First-principles data

Y,P-codoped polar orthorhombic HfO2 (Pca2₁) with 3.12% Y and 3.12% P on the cation sites (stress-free, one quasi-random Hf30YPO64 cell, uniform polarization reversal with the polar and spacer layers swapping roles) was studied in HSE06 on r2SCAN+rVV10 geometries (remark: not checked against measurements; may be too low, as this method's own top may lie elsewhere; another path to the same state is lower), where its energy barrier to polarisation reversal, ΔE_b equals 39.6 meV per formula unit.